[vdW-DF2] CO2 on clean Ta-terminated θ-TaN(0001), coverage 1.12 per nm², intact (remark: the surface is metastable, as it has a lower form; at best metastable, as a reacted form is lower in r2SCAN+rVV10): shortest bond length between an O atom of the adsorbate and an Ta atom of the surface = 2.06 Å